First-principles data

| Crystal | Symmetry | System | Functional | Remark | Result |
|---|---|---|---|---|---|
| the gas-phase dissociative electron attachment e⁻ + MoCl(CO)3 → Mo(CO)3 + Cl⁻ | - | - | ωB97M-V//ωB97X-D3(BJ) | not checked against measurements | thermochemical threshold energy at 0 K 0.19 eV |
| NiSi | Pnma | Co(Si) defect | RPBE | - | local magnetic moment of the Co defect atom along the cell's 1.71 μB |
| F_O defect in a-In-Ga-Zn-O with a cation ratio of In:Ga:Zn = 3:1:2 | - | n-type limit (EF at the CBM), references ½F₂ and ½O₂ | r²SCAN | a learned potential made the glass; not checked against measurements; some sites trap no further electrons; some of its traps are shallow in r2SCAN, and may ionise in a larger cell | standard deviation over sites of the formation energy (charge -1) 0.62 eV |
| bare TiN(100) | - | bis(ethylcyclopentadienyl)ruthenium adsorbed on a full inhibitor layer of hexanethiol (bound by HexSH → C6H13S* + ½ H2; 5.6 per nm²), less one molecule per cell,, 1.78 nm² cell | transition-state theory on optB88-vdW//r2SCAN+rVV10 | not checked against measurements; with estimated vibrations | Arrhenius activation energy of molecular desorption (250 °C) 0.78 eV; log10 of the rate constant of molecular desorption in s⁻¹ (150 °C) 9.0; log10 of the rate constant of molecular desorption in s⁻¹ (250 °C) 10.8; log10 of the rate constant of molecular desorption in s⁻¹ (350 °C) 12.0 |